DFT results

Task: estimate the HSE06 hybrid DFT result for the gallium-vacancy pair (GaHf–VO) in HfZrO$_4$ (space group Pc) (O position, neighbour shell 2 Hf + 1 Zr averaging 2.11 Å, spin moment 1 μB at q = 0, 0 μB at q = -1) (remark: one charge is never the lowest (negative U); such energies were too low in their lab check).
Answer: vertical luminescence energy for conduction-band electron capture, initial defect charge 0 0.69 eV and vertical photoionization energy for electron emission from charge state -1 4.00 eV

Task: estimate the HISS result for tungsten incorporated on the aluminum sublattice (WAl) in AlN (total magnetic moment 0 μB for q = +3 and 1 μB for q = +2) (remark: such values missed their lab check).
Answer: vertical luminescence energy for conduction-band electron capture, initial defect charge +3 3.79 eV, vertical photoionization energy for electron emission from charge state +2 5.58 eV, vertical photoluminescence energy for hole capture at charge +2 1.03 eV and vertical optical transition energy for hole ionization at q = +3 2.82 eV

Q: What does HISS give for the nitrogen-tantalum pair (NO–TaHf) in monoclinic HfO$_2$ (space group P2$_1$/c) (O site, CN = 3 (Hf), d$_{avg}$ = 2.08 Å, M = 0 μB (q = +2), 1 μB (q = +1)) (remark: one charge is never the lowest (negative U); a lower electronic state was found; such values missed their lab check)?
A: The vertical luminescence energy for conduction-band electron capture, initial defect charge +2 is 0.78 eV.

Q: What does DD-r2SCAN give for Ru on Si's site in 4H-SiC (space group P63mc) (on the hexagonal site of Si, net spin 1 μB at charge +1 and 0 μB at charge 0) (remark: such values missed their lab check)?
A: The vertical luminescence energy for conduction-band electron capture, initial defect charge +1 is 2.38 eV, the vertical photoionization energy for electron emission from charge state 0 is 2.87 eV, the vertical photoluminescence energy for hole capture at charge 0 is 0.64 eV and the vertical optical transition energy for hole ionization at q = +1 is 1.12 eV.